- Ba2BiTaO6 (R-3), at 15 GPa: DFT (PBEsol) mean atomic volume 14.2 Å^3/atom